DFT results

We ran revTPSS on TaWRu3Co3 (space group P4mm) and found that its volume is 13 Å³/atom.